PET-OMAD-S (machine-learned potential) run on In₃NO₃ (space group R3̄m) finished: average volume per atom = 14 Å3/atom
r2SCAN+D3(BJ) run on In4Al2P3Sb3 (space group P3m1) finished: average volume per atom = 28 Å3/atom
vdW-DF2 run on MgAcSnBr (space group R3̄m) finished: average volume per atom = 36 Å3/atom
PBEsol run on Ti7Al (space group P4/mmm) finished: average volume per atom = 16 Å3/atom
MACE-MPA-0 (machine-learned potential) run on Rb2LiAgThO4 (space group Cm) finished: average volume per atom = 19 Å3/atom
PET-OMat-S (machine-learned potential) run on Mg₄STe₃ (space group P3m1) finished: average volume per atom = 31 Å3/atom
HSE06 run on TiTaRuAl₃ (space group Amm2) finished: average volume per atom = 15 Å3/atom
PBEsol run on In₂AlGaB₂As₆ (space group P1) finished: average volume per atom = 21 Å3/atom
HSE06 run on Al₆BAs₇ (space group R3m) finished: average volume per atom = 22 Å3/atom
MS0 run on CaZrIr₂ (space group P4/mmm) finished: average volume per atom = 19 Å3/atom
MS2 run on LiZrIrGe (space group F4̄3m) finished: average volume per atom = 15 Å3/atom
rigid-ion Morse (force field) run on Sr₃CaO₄ (space group P4̄3m) finished: average volume per atom = 22 Å3/atom